LaCu3Cr4O12 in Im-3 by r²SCAN+U => nearest neighbours (Cu–O) 1.88 Å, nearest neighbours (Cr–O) 1.97 Å, nearest neighbours (La–O) 2.60 Å
orthorhombic AlAu2 in Pnma by r²SCAN => states at the Fermi level 0.21 per eV per atom
K2CaCd2O4 in C2/m by r²SCAN shifted to the HSE06 gap => refractive index at long wavelengths 1.87, electronic permittivity 3.50, refractive index at 589 nm 1.95, birefringence at long wavelengths 0.218, birefringence at 589 nm 0.258, onset of direct absorption at 1 per μm 2.73 eV
orthorhombic K2O2Sn in P212121 by r²SCAN shifted to the HSE06 gap => refractive index at long wavelengths 1.90, electronic permittivity 3.60, refractive index at 589 nm 2.00, birefringence at long wavelengths 0.072, birefringence at 589 nm 0.117, Abbe number 10
RhPt2Ga8 in C2/m by r²SCAN => mean Bader charge (Rh) -0.82 e, mean Bader charge (Pt) -1.16 e, mean Bader charge (Ga) 0.39 e
monoclinic GeOsSiY in P21/m by r²SCAN => unscreened plasma energy of free electrons 3.64 eV, least unscreened plasma energy over polarisations 2.52 eV, lowest plasmon 18.36 eV, sunlight absorbed by an opaque piece 55 %, daylight through a 10 nm film 32 %, width of hyperbolic range 0.00 eV
cubic HfO6Rb2U in Fm-3m by r²SCAN shifted to the HSE06 gap+SOC => onset of direct absorption at 10 per μm 4.29 eV, direct absorption at 589 nm 0.00 per μm, efficiency of an ideal solar cell 0.5 μm thick by direct absorption 1.3 %
monoclinic Ca2IO6Os in C2/m by r²SCAN => sizes of spin moments (with spin-orbit coupling, Os) 0.34 μB